Calculated properties

At the r²SCAN+U level, Li2Co(CO3)(SO4) (P21/m) shows an E_f of -1.80 eV/atom.